Crystal	System	Functional	Bond length from Ta to F [Å]	Shortest bond length from Ta to hydroxide [Å]	Longest bond length from Ta to hydroxide [Å]
[TaF(OH)5]- (solvent: water)	singlet octahedral complex	B3LYP-D4/C-PCM with no outer waters	1.981	1.974	2.024